Calculated properties

With rev-vdW-DF2, we obtain for CHC(O)O adsorbed on Ir(100) a shortest C–Ir bond length between adsorbate and surface of 2.08 Å, a shortest O–Ir bond length between adsorbate and surface of 2.10 Å, an internal C-H bond length of the adsorbate of 1.10 Å, a d_C–C of the adsorbed species of 1.48 Å and a longest C-O bond length in the adsorbate of 1.43 Å.